Relaxed structures from a DFT study of As on Ga's site at the Ga core of the perfect 60° dislocation in GaAs (F-43m)

They can include metastable forms and reference structures, such as a clean host or a free molecule. Learned potentials proposed many of the starting structures, and made any amorphous part.

The defect in the dipole's cell (As289Ga287, charge +2), relaxed in r2SCAN:
576
Lattice="18.9511 -19.7375 -0.8986 22.6495 19.7375 0.508 0 0 16.0337" pbc="T T T"
As 24.784 -0.437 -0.21
As 23.011 -3.709 0.011
Ga 18.335 -2.877 -0.008
Ga 25.319 -2.867 0.013
Ga 23.183 -6.171 0.138
As 16.094 -3.752 0.079
As 20.643 -16.858 0.206
Ga 23.024 -16.021 0.203
As 23.189 -13.554 0.234
As 25.609 -10.268 0.229
Ga 20.929 -9.452 0.219
As 20.874 -6.99 0.159
As 27.962 -6.911 0.205
Ga 16.268 -6.194 0.218
As 30.353 -3.421 0.181
Ga 16.121 -16.038 0.257
As 16.275 -13.584 0.323
Ga 25.554 -12.76 0.25
Ga 18.579 -12.741 0.261
As 18.624 -10.285 0.264
Ga 27.955 -9.433 0.271
Ga 30.305 -5.983 0.274
Ga 14.067 -9.485 0.381
As 14.011 -7.062 0.385
Ga 11.645 -3.014 0.405
As 11.136 -0.641 0.38
As 11.781 -10.294 0.511
Ga 32.904 -2.756 0.467
Ga 9.476 -6.367 0.618
As 33.591 -0.351 0.636
As 7.162 -7.048 0.726
As 9.471 -3.985 0.746
As 40.433 -0.436 0.658
Ga 35.968 0.424 0.661
As 36.464 2.856 0.824
Ga 5.174 -2.852 0.876
Ga 1.2 0.443 1.043
Ga 32.145 3.974 0.979
Ga 34.438 7.037 0.954
As 5.71 -0.436 1.069
Ga 8.133 0.337 1.065
As 8.82 2.748 1.137
As 32.116 6.361 1.058
As 30.311 0.866 1.191
Ga 29.812 10.282 1.168
As 29.856 3.229 1.258
Ga 11.355 3.455 1.267
As 11.313 6.005 1.252
Ga 13.649 6.924 1.33
Ga 27.548 7.09 1.272
As 13.656 9.445 1.276
As 27.517 9.507 1.275
Ga 16.001 10.268 1.349
As 16.065 12.756 1.348
Ga 25.331 13.592 1.342
Ga 25.442 3.747 1.432
As 18.402 6.151 1.415
As 25.304 6.192 1.375
Ga 20.707 6.981 1.415
As 20.667 9.444 1.38
Ga 22.971 10.282 1.358
As 23.028 12.74 1.38
Ga 18.423 13.553 1.391
As 18.625 16.019 1.45
As 25.508 16.045 1.419
As 14.445 -0.538 1.546
As 16.25 2.835 1.47
As 23.206 2.862 1.53
Ga 18.554 3.685 1.505
Ga 20.998 16.864 1.459
Ga 16.676 0.389 1.673
As 21.357 -0.439 1.766
As 28.274 -0.28 1.815
Ga 23.613 0.422 1.76
As 19.515 -3.715 2.019
Ga 21.796 -2.88 1.986
As 26.621 -3.614 2.062
Ga 14.93 -2.922 2.064
Ga 28.979 -2.726 2.11
Ga 19.533 -16.02 2.216
Ga 22.042 -12.728 2.237
As 22.098 -10.26 2.226
Ga 24.431 -9.441 2.222
As 17.419 -7.015 2.223
As 24.401 -6.959 2.158
Ga 19.7 -6.172 2.154
Ga 26.731 -6.11 2.183
As 17.197 -16.884 2.252
As 19.71 -13.561 2.26
Ga 15.169 -12.741 2.338
As 29.118 -10.316 2.293
Ga 17.481 -9.464 2.272
As 31.476 -6.887 2.306
As 15.195 -10.303 2.371
Ga 12.872 -6.266 2.405
Ga 33.854 -6.127 2.446
As 12.745 -3.853 2.391
Ga 10.639 -9.523 2.538
As 34.013 -3.643 2.495
As 10.614 -7.125 2.597
Ga 36.448 -2.869 2.557
Ga 32.513 0.743 2.557
As 36.977 -0.438 2.677
Ga 39.355 0.418 2.672
Ga 6.076 -6.205 2.754
Ga 8.465 -3.088 2.791
Ga 35.437 3.765 2.837
As 6.164 -3.774 2.857
As 35.524 6.193 2.937
As 2.276 -0.413 3.041
As 33.123 3.069 2.964
As 9.05 -0.722 3.092
Ga 4.651 0.44 3.072
As 5.203 2.867 3.104
Ga 7.651 3.625 3.135
Ga 30.988 7.113 3.098
As 30.963 9.514 3.15
As 7.758 6.116 3.16
Ga 10.138 6.893 3.234
As 12.666 2.708 3.311
Ga 28.726 3.923 3.305
As 28.703 6.327 3.263
Ga 12.487 10.32 3.258
Ga 26.389 10.313 3.294
As 26.426 12.748 3.333
Ga 13.149 0.242 3.429
Ga 14.987 3.638 3.43
As 14.876 6.123 3.359
As 21.876 6.16 3.428
Ga 17.204 6.964 3.405
Ga 24.154 7.009 3.382
As 17.179 9.442 3.363
As 24.11 9.459 3.358
Ga 19.507 10.261 3.383
As 19.573 12.728 3.394
Ga 21.901 13.564 3.392
Ga 24.436 16.891 3.437
As 19.763 2.857 3.537
As 26.564 2.938 3.473
Ga 22.039 3.705 3.517
As 22.102 16.023 3.454
As 17.895 -0.443 3.726
Ga 20.158 0.41 3.728
As 24.847 -0.417 3.793
Ga 27.066 0.546 3.789
As 23.02 -3.699 4.018
Ga 18.335 -2.877 4
Ga 25.329 -2.856 4.028
Ga 23.187 -6.165 4.146
As 16.094 -3.752 4.088
As 20.642 -16.858 4.213
Ga 23.023 -16.021 4.21
As 23.188 -13.555 4.242
As 25.607 -10.27 4.237
Ga 20.93 -9.45 4.226
As 20.878 -6.987 4.166
As 27.957 -6.914 4.212
Ga 16.269 -6.194 4.226
As 30.329 -3.434 4.194
Ga 16.104 -16.04 4.26
As 16.267 -13.585 4.33
Ga 25.554 -12.761 4.257
Ga 18.574 -12.742 4.268
As 18.623 -10.284 4.272
Ga 27.953 -9.436 4.277
Ga 30.298 -5.992 4.277
Ga 14.069 -9.485 4.39
As 14.011 -7.061 4.393
Ga 11.646 -3.014 4.414
As 11.138 -0.642 4.389
As 11.784 -10.294 4.52
Ga 32.849 -2.733 4.474
Ga 9.477 -6.367 4.627
As 33.366 -0.286 4.623
Ga 35.837 0.445 4.646
As 7.164 -7.049 4.735
As 40.434 -0.439 4.662
As 9.472 -3.986 4.755
As 36.434 2.859 4.83
Ga 5.176 -2.853 4.884
Ga 1.201 0.443 5.049
Ga 32.125 3.963 5.026
Ga 34.441 7.037 4.966
As 5.714 -0.437 5.077
Ga 8.136 0.337 5.073
As 8.821 2.748 5.145
As 32.128 6.351 5.075
As 29.894 3.121 5.239
Ga 29.815 10.281 5.178
Ga 11.355 3.455 5.275
As 11.313 6.005 5.26
Ga 13.649 6.924 5.338
Ga 27.554 7.09 5.285
As 13.656 9.445 5.284
As 27.519 9.507 5.285
As 18.403 6.15 5.425
As 25.305 6.198 5.389
Ga 20.708 6.98 5.427
As 20.668 9.442 5.39
Ga 16 10.268 5.356
Ga 22.971 10.281 5.368
As 23.029 12.739 5.389
As 16.065 12.757 5.354
Ga 18.424 13.553 5.398
Ga 25.333 13.59 5.353
As 25.51 16.043 5.428
As 16.251 2.835 5.479
As 23.201 2.861 5.543
Ga 18.555 3.685 5.514
Ga 25.431 3.756 5.474
As 18.624 16.018 5.455
Ga 20.997 16.861 5.465
As 14.445 -0.537 5.556
Ga 16.677 0.389 5.684
As 21.369 -0.437 5.768
As 28.266 -0.358 5.822
Ga 23.631 0.422 5.757
As 19.518 -3.712 6.027
Ga 21.8 -2.879 5.994
As 26.604 -3.655 6.075
Ga 14.93 -2.922 6.072
Ga 28.951 -2.775 6.136
Ga 30.248 0.905 6.125
Ga 19.525 -16.023 6.219
Ga 22.037 -12.732 6.244
As 22.092 -10.266 6.234
Ga 24.424 -9.451 6.231
As 17.422 -7.011 6.231
As 24.389 -6.974 6.167
Ga 19.703 -6.169 6.162
Ga 26.718 -6.135 6.194
As 17.184 -16.885 6.254
As 19.705 -13.564 6.266
Ga 15.178 -12.732 6.349
As 29.117 -10.314 6.3
Ga 17.485 -9.46 6.28
As 31.475 -6.884 6.312
As 15.2 -10.297 6.381
Ga 12.873 -6.266 6.414
Ga 33.852 -6.117 6.446
As 12.746 -3.853 6.4
Ga 10.64 -9.524 6.547
As 34.009 -3.628 6.481
As 10.615 -7.125 6.605
Ga 36.443 -2.862 6.555
As 36.932 -0.425 6.641
Ga 39.329 0.419 6.654
Ga 6.076 -6.207 6.763
Ga 8.464 -3.089 6.8
Ga 32.56 0.724 6.766
As 6.163 -3.776 6.866
Ga 35.455 3.786 6.862
As 2.281 -0.413 7.044
As 33.167 3.077 6.992
As 35.536 6.208 6.952
As 9.048 -0.723 7.101
Ga 4.655 0.441 7.077
As 5.204 2.868 7.111
Ga 7.652 3.626 7.142
Ga 30.995 7.111 7.108
As 7.758 6.117 7.168
Ga 10.138 6.894 7.242
As 30.965 9.513 7.16
As 12.665 2.708 7.319
Ga 28.759 3.918 7.254
As 28.711 6.322 7.271
Ga 12.487 10.321 7.266
Ga 26.392 10.306 7.307
As 26.427 12.743 7.344
Ga 13.146 0.242 7.438
Ga 14.985 3.638 7.438
As 14.875 6.123 7.367
As 21.879 6.159 7.439
Ga 17.203 6.964 7.413
Ga 24.157 7.011 7.396
As 17.179 9.44 7.369
As 24.11 9.46 7.369
Ga 19.506 10.261 7.391
As 19.574 12.727 7.4
Ga 21.901 13.563 7.399
Ga 24.437 16.892 7.443
As 19.764 2.856 7.548
As 26.596 2.916 7.474
Ga 22.039 3.702 7.532
As 22.104 16.022 7.46
As 17.902 -0.441 7.733
Ga 20.169 0.411 7.735
As 24.822 -0.432 7.809
Ga 27.043 0.498 7.779
As 23.016 -3.706 8.029
Ga 18.337 -2.876 8.008
Ga 25.326 -2.87 8.038
As 16.095 -3.75 8.096
As 20.64 -16.857 8.216
Ga 23.021 -16.022 8.215
As 23.188 -13.555 8.248
As 25.607 -10.272 8.245
Ga 20.929 -9.451 8.236
As 20.875 -6.989 8.175
As 27.959 -6.919 8.222
Ga 16.27 -6.192 8.234
Ga 23.184 -6.17 8.156
As 30.339 -3.435 8.208
Ga 16.115 -16.038 8.274
As 16.273 -13.584 8.34
Ga 25.553 -12.762 8.265
Ga 18.577 -12.741 8.278
As 18.624 -10.284 8.281
Ga 27.954 -9.438 8.286
Ga 30.302 -5.992 8.287
Ga 14.07 -9.483 8.399
As 14.012 -7.06 8.402
Ga 11.645 -3.015 8.423
As 11.137 -0.643 8.397
As 11.785 -10.293 8.53
Ga 32.883 -2.748 8.489
Ga 9.476 -6.369 8.636
As 40.431 -0.435 8.644
As 7.163 -7.052 8.745
As 33.524 -0.329 8.704
Ga 35.924 0.437 8.682
As 9.471 -3.987 8.764
As 36.454 2.864 8.848
Ga 5.174 -2.852 8.892
Ga 1.199 0.443 9.044
Ga 32.134 3.959 9.036
Ga 34.441 7.039 8.978
As 5.712 -0.437 9.085
Ga 8.134 0.337 9.082
As 32.129 6.349 9.088
As 8.82 2.748 9.153
As 29.897 3.111 9.235
Ga 29.815 10.277 9.187
Ga 11.354 3.455 9.283
As 11.312 6.005 9.268
Ga 13.648 6.925 9.346
Ga 27.564 7.068 9.3
As 13.655 9.446 9.291
As 27.522 9.491 9.296
As 18.401 6.15 9.432
As 25.312 6.186 9.396
Ga 20.706 6.981 9.434
As 20.666 9.443 9.398
Ga 16 10.269 9.36
Ga 22.969 10.283 9.377
As 23.028 12.74 9.397
As 16.064 12.758 9.354
Ga 18.423 13.555 9.402
Ga 25.331 13.593 9.359
As 25.508 16.045 9.435
As 16.249 2.835 9.487
Ga 18.552 3.685 9.523
Ga 25.455 3.741 9.475
As 18.625 16.021 9.451
Ga 20.998 16.864 9.467
As 14.444 -0.538 9.562
As 23.216 2.859 9.552
Ga 16.676 0.389 9.689
As 21.37 -0.437 9.782
As 28.28 -0.359 9.828
Ga 23.634 0.419 9.778
As 19.517 -3.713 10.036
Ga 21.798 -2.88 10.003
As 26.607 -3.656 10.085
Ga 14.93 -2.922 10.081
Ga 28.956 -2.772 10.147
Ga 30.29 0.883 10.098
Ga 19.536 -16.021 10.229
As 22.094 -10.266 10.243
Ga 24.425 -9.451 10.239
As 17.421 -7.011 10.24
As 24.39 -6.975 10.176
Ga 19.702 -6.169 10.171
Ga 26.719 -6.136 10.203
As 17.203 -16.882 10.264
As 19.71 -13.562 10.275
Ga 22.04 -12.731 10.253
As 29.117 -10.317 10.31
Ga 17.485 -9.46 10.289
As 31.476 -6.888 10.322
Ga 15.179 -12.732 10.358
As 15.2 -10.297 10.39
Ga 12.872 -6.266 10.423
As 12.745 -3.854 10.409
Ga 33.857 -6.135 10.454
As 34.03 -3.656 10.491
Ga 10.639 -9.525 10.556
As 10.614 -7.126 10.614
Ga 36.464 -2.871 10.564
As 37.023 -0.444 10.652
Ga 39.383 0.418 10.664
Ga 6.074 -6.204 10.77
Ga 8.463 -3.088 10.808
Ga 32.606 0.713 10.758
As 6.162 -3.774 10.874
Ga 35.454 3.785 10.873
As 2.271 -0.41 11.049
As 33.166 3.076 11.01
As 35.537 6.206 10.962
As 9.048 -0.722 11.11
Ga 4.648 0.441 11.084
As 5.201 2.868 11.118
Ga 30.995 7.107 11.119
Ga 7.65 3.625 11.15
As 7.757 6.115 11.176
As 30.964 9.51 11.17
As 12.665 2.709 11.328
Ga 28.791 3.873 11.297
As 28.722 6.289 11.286
Ga 10.137 6.893 11.251
Ga 12.486 10.319 11.275
Ga 26.389 10.311 11.307
As 26.425 12.747 11.349
Ga 13.147 0.242 11.445
Ga 14.984 3.639 11.446
As 14.875 6.124 11.375
As 21.877 6.159 11.444
Ga 17.202 6.966 11.42
Ga 24.157 7.006 11.399
As 17.177 9.443 11.376
As 24.109 9.457 11.375
Ga 19.505 10.263 11.398
As 19.571 12.73 11.407
Ga 21.899 13.567 11.407
As 26.608 2.908 11.487
Ga 22.041 3.702 11.534
As 22.101 16.027 11.466
Ga 24.435 16.894 11.45
As 19.764 2.857 11.552
As 17.895 -0.443 11.74
Ga 20.157 0.41 11.739
As 24.846 -0.429 11.824
Ga 27.081 0.495 11.803
As 23.016 -3.705 12.037
Ga 18.335 -2.878 12.017
Ga 25.327 -2.87 12.047
As 16.093 -3.752 12.104
As 20.645 -16.857 12.228
Ga 23.024 -16.022 12.226
Ga 20.93 -9.451 12.244
As 20.875 -6.989 12.184
As 27.961 -6.918 12.231
Ga 16.268 -6.194 12.243
Ga 23.185 -6.17 12.164
As 30.346 -3.431 12.217
Ga 16.124 -16.037 12.281
As 16.278 -13.583 12.348
As 23.189 -13.555 12.258
Ga 25.554 -12.762 12.275
Ga 18.581 -12.74 12.286
As 18.625 -10.283 12.289
As 25.608 -10.271 12.254
Ga 27.955 -9.436 12.295
Ga 30.304 -5.987 12.296
Ga 14.067 -9.487 12.407
As 14.01 -7.063 12.411
Ga 11.645 -3.014 12.431
As 11.137 -0.641 12.406
As 11.781 -10.299 12.538
Ga 32.904 -2.763 12.488
Ga 9.476 -6.367 12.644
As 33.624 -0.367 12.648
As 40.445 -0.436 12.669
Ga 35.99 0.429 12.665
As 7.162 -7.047 12.751
As 9.471 -3.985 12.772
Ga 5.172 -2.851 12.9
As 36.467 2.863 12.852
Ga 32.105 3.939 13.05
Ga 34.435 7.031 12.986
As 5.707 -0.435 13.093
Ga 8.131 0.337 13.09
Ga 1.207 0.443 13.062
As 32.122 6.333 13.098
As 8.818 2.748 13.161
Ga 29.811 10.283 13.191
As 29.901 3.021 13.298
Ga 11.353 3.455 13.292
As 11.312 6.005 13.277
Ga 27.555 7.081 13.287
As 13.655 9.446 13.301
As 27.518 9.5 13.295
As 18.401 6.152 13.44
As 25.309 6.185 13.4
Ga 13.648 6.925 13.355
Ga 20.707 6.982 13.44
As 20.666 9.445 13.405
Ga 16.001 10.266 13.372
Ga 22.969 10.284 13.382
As 23.026 12.742 13.404
As 16.066 12.753 13.368
Ga 18.424 13.552 13.413
Ga 25.33 13.594 13.367
As 25.506 16.047 13.444
As 16.25 2.836 13.495
Ga 18.553 3.686 13.529
Ga 25.451 3.737 13.478
As 18.632 16.016 13.467
Ga 21.003 16.864 13.48
As 14.444 -0.537 13.571
As 23.21 2.86 13.554
Ga 16.676 0.389 13.698
As 21.358 -0.44 13.781
Ga 23.616 0.42 13.769
As 28.294 -0.36 13.875
As 19.515 -3.714 14.044
Ga 21.796 -2.881 14.01
As 26.604 -3.66 14.092
Ga 14.93 -2.922 14.089
Ga 28.949 -2.766 14.149
Ga 19.536 -16.022 14.24
Ga 24.425 -9.452 14.247
As 17.42 -7.012 14.248
As 24.389 -6.977 14.184
Ga 19.701 -6.17 14.179
Ga 26.716 -6.137 14.21
As 17.202 -16.884 14.276
As 19.71 -13.563 14.285
Ga 22.04 -12.732 14.262
As 22.093 -10.266 14.251
As 29.118 -10.314 14.32
Ga 17.485 -9.46 14.297
As 31.477 -6.883 14.332
Ga 30.343 0.792 14.32
Ga 15.181 -12.733 14.365
As 15.2 -10.298 14.398
Ga 12.872 -6.266 14.431
As 12.746 -3.853 14.417
Ga 33.858 -6.134 14.467
As 34.033 -3.653 14.506
Ga 10.638 -9.522 14.562
As 10.614 -7.124 14.622
Ga 36.466 -2.871 14.576
As 37.014 -0.443 14.678
Ga 39.378 0.417 14.684
Ga 32.704 0.654 14.655
Ga 6.074 -6.204 14.778
Ga 8.463 -3.088 14.816
As 6.161 -3.774 14.882
Ga 35.46 3.782 14.876
As 33.18 3.043 14.996
As 35.54 6.204 14.967
As 9.047 -0.722 15.117
As 2.274 -0.411 15.066
Ga 4.65 0.441 15.097
As 5.202 2.868 15.129
Ga 30.981 7.121 15.11
Ga 7.651 3.626 15.16
Ga 28.758 3.932 15.24
As 7.758 6.117 15.186
As 30.962 9.52 15.174
As 12.665 2.709 15.336
As 28.698 6.334 15.286
Ga 10.138 6.894 15.26
Ga 12.487 10.322 15.285
Ga 26.39 10.309 15.314
As 14.876 6.123 15.384
Ga 17.203 6.965 15.43
Ga 24.157 7.009 15.402
As 17.178 9.442 15.388
As 24.109 9.459 15.381
Ga 19.506 10.262 15.408
As 19.572 12.729 15.419
As 26.425 12.746 15.356
Ga 21.899 13.566 15.417
Ga 13.147 0.242 15.454
As 26.601 2.906 15.487
Ga 14.986 3.639 15.454
Ga 22.038 3.702 15.54
As 21.878 6.159 15.451
As 22.101 16.026 15.48
Ga 24.435 16.894 15.462
As 19.763 2.857 15.56
As 17.898 -0.443 15.749
Ga 20.162 0.41 15.749
Ga 27.002 0.471 15.78
